First-principles data

Crystal & System & Theory & Remark & Result \\
\hline
gaseous Co(PF3)2 & name: bis(trifluorophosphine)cobalt & B2GP-PLYP-D3(BJ)//ωB97X-D3(BJ) & not checked against measurements; spin-contaminated; an electronic state is unsure; a ground state's spin is unsure & AEA 1.74 eV \\
gaseous As(OEt)3 & name: triethoxyarsine & B2GP-PLYP-D3(BJ)//ωB97X-D3(BJ) & not checked against measurements; the ion is at best metastable & AEA -0.31 eV; anion vertical detachment energy 1.77 eV \\
gaseous SnH2Me2 & name: dihydridodimethyltin & CCSD(T)//ωB97X-D3(BJ) & not checked against measurements; the ion is at best metastable & AEA -0.71 eV; anion vertical detachment energy 0.59 eV \\
gaseous (CH3)2NCH2CH2 & - & ωB97M-V//ωB97X-D3(BJ) & not checked against measurements & AEA 0.22 eV \\
gaseous SiHCl2Br & name: bromodichlorosilane & CCSD(T)//ωB97X-D3(BJ) & not checked against measurements & AEA 0.60 eV; anion vertical detachment energy 2.63 eV \\
gaseous SnMe2(OPh) & name: dimethyl(phenoxo)tin & ωB97M-V//ωB97X-D3(BJ) & not checked against measurements & AEA 2.37 eV \\
gaseous Hf(NH2)(NMe2)3 & name: amidotris(dimethylamido)hafnium & ωB97M-V//ωB97X-D3(BJ) & not checked against measurements; the ion is at best metastable & AEA -0.77 eV; anion vertical detachment energy 0.32 eV \\
gaseous Sr(C5Me5)2 & name: bis(pentamethylcyclopentadienyl)strontium & ωB97M-V//ωB97X-D3(BJ) & not checked against measurements; more diffuse functions might bind the anion more & AEA 0.15 eV; anion vertical detachment energy 0.18 eV \\
gaseous SeMe(iPr) & name: isopropyl(methyl)selenium & ωB97M-V//ωB97X-D3(BJ) & not checked against measurements; the ion is at best metastable & adiabatic electron affinity (anion is a weakly bound complex of fragments) -0.57 eV \\
gaseous Al(tBu)Cl2 & name: (tert-butyl)dichloroaluminium & ωB97M-V//ωB97X-D3(BJ) & not checked against measurements & AEA 0.86 eV; anion vertical detachment energy 1.85 eV \\
gaseous HNCO & name: isocyanic acid & ωB97M-V//ωB97X-D3(BJ) & the ion is at best metastable & AEA -0.52 eV \\
gaseous SbClBr & name: bromochloroantimony & PBE0-D3(BJ)//ωB97X-D3(BJ) & not checked against measurements; a ground state's spin is unsure & AEA 1.90 eV; anion vertical detachment energy 3.45 eV \\
gaseous CH3CHSCH2CH3 & - & ωB97M-V//ωB97X-D3(BJ) & not checked against measurements & AEA 0.46 eV \\
gaseous Ta(NEt2)3 & name: tris(diethylamido)tantalum & PBE0-D3(BJ)//ωB97X-D3(BJ) & not checked against measurements; more diffuse functions might bind the anion more; the ion is at best metastable & AEA -0.03 eV; anion vertical detachment energy 0.13 eV \\
gaseous c-C4H3F5 & name: 1,1,2,2,3-pentafluorocyclobutane & PBE0-D3(BJ)//ωB97X-D3(BJ) & not checked against measurements; the ion is at best metastable & adiabatic electron affinity (anion strongly elongated) -0.36 eV; anion VDE (highly stretched anion) 2.84 eV \\
gaseous TeH & name: tellurium monohydride & B2GP-PLYP-D3(BJ)//ωB97X-D3(BJ) & - & AEA 1.94 eV \\
gaseous SiF2Cl & name: chlorodifluorosilyl radical & r2SCAN-D4//ωB97X-D3(BJ) & this method's mean absolute error is over its lab check's limit & AEA 2.40 eV \\
gaseous CNMe & name: methyl isocyanide & B2GP-PLYP-D3(BJ)//ωB97X-D3(BJ) & not checked against measurements; the ion is at best metastable; a dipole-bound anion wouldn't show in this basis & adiabatic electron affinity (anion is a weakly bound complex of fragments) -0.17 eV \\
gaseous CH3CH2CH2CH2PO2OH & - & ωB97M-V//ωB97X-D3(BJ) & not checked against measurements & AEA 4.01 eV \\
gaseous PCl(NEtMe) & name: chloro(ethylmethylamido)phosphorus & ωB97M-V//ωB97X-D3(BJ) & not checked against measurements & AEA 1.27 eV \\
gaseous Ru(allyl)(CO) & name: (allyl)(carbonyl)ruthenium & B2GP-PLYP-D3(BJ)//ωB97X-D3(BJ) & not checked against measurements; a ground state's spin is unsure & AEA 1.42 eV; anion vertical detachment energy 1.56 eV \\
gaseous Zr & name: zirconium atom & ωB97M-V//ωB97X-D3(BJ) & not checked against measurements; an atom's spin-orbit lowering may be too small & AEA 0.29 eV \\
gaseous AlH2(NMe2) & name: (dimethylamido)dihydridoaluminium & r2SCAN-D4//ωB97X-D3(BJ) & not checked against measurements; the ion is at best metastable & AEA 0.15 eV; anion vertical detachment energy 0.72 eV \\
gaseous SiCpF & name: (cyclopentadienyl)fluorosilicon & CCSD(T)//ωB97X-D3(BJ) & not checked against measurements; the ion is at best metastable & adiabatic electron affinity including structural rearrangement of the anion 0.13 eV; anion VDE (rearranged anion structure) 0.88 eV \\